orthorhombic AuCu2Ag5 (#25) by mBEEF -> calculated band gap E_g 0.00 eV